{"compound": "Ti2O(10-10) (P-3m1) with a Cr5B3(112) (I4/mcm) overlayer", "method": "r2SCAN+rVV10", "interface separation energy [J/m²]": 5.37, "minimum atom–atom distance between film and substrate [Å]": 2.11, "ΔΦ (Cr5B3 relative to Ti2O) [eV]": 1.48}
{"compound": "Ru(10-10) (P63/mmc) with a Ti2AlC(0001) (P63/mmc) overlayer, fit 3", "method": "r2SCAN+rVV10", "interface separation energy [J/m²]": 5.66, "minimum atom–atom distance between film and substrate [Å]": 2.50, "ΔΦ (Ti2AlC relative to Ru) [eV]": -0.218}
{"compound": "interface between Sb(0001) and HfO2(−111) (baddeleyite type)", "method": "r2SCAN+rVV10", "remark": "this method failed a lab check: a work of adhesion's change between two substrates", "work of interfacial separation per unit area [J/m²]": 0.440, "min(W_sep, 2γ_metal) [J/m²]": 0.438, "equilibrium contact angle [degrees]": 62.8}
{"compound": "RuAl(110) on BaF2(111) (fluorite structure)", "method": "r2SCAN+rVV10", "remark": "this method failed a lab check: a work of adhesion's change between two substrates", "work of interfacial separation per unit area [J/m²]": 0.570, "min(W_sep, 2γ_metal) [J/m²]": 0.573, "equilibrium contact angle [degrees]": 142}
{"compound": "WC(11-20) (P-6m2) with a B13C2(0001) (R-3m) overlayer", "method": "r2SCAN+rVV10", "interface separation energy [J/m²]": 5.50, "minimum atom–atom distance between film and substrate [Å]": 1.59, "ΔΦ (B13C2 relative to WC) [eV]": 0.440}
{"compound": "DyNiSb(110) (F-43m) with a BN(0001) (P63/mmc) overlayer", "method": "r2SCAN+rVV10", "interface separation energy [J/m²]": 0.406, "minimum atom–atom distance between film and substrate [Å]": 3.08, "dipole potential step across the interface [eV]": -0.804}
{"compound": "Si(100) (Fd-3m) with a MgTe(10-10) (P63mc) overlayer, fit 2", "method": "r2SCAN+rVV10", "interface separation energy [J/m²]": 0.971, "minimum atom–atom distance between film and substrate [Å]": 2.58, "dipole potential step across the interface [eV]": 0.0887}
{"compound": "Si(111) (Fd-3m) with a NbO2(101) (I41/a) overlayer", "method": "r2SCAN+rVV10", "interface separation energy [J/m²]": 2.31, "minimum atom–atom distance between film and substrate [Å]": 1.69, "dipole potential step across the interface [eV]": -1.14}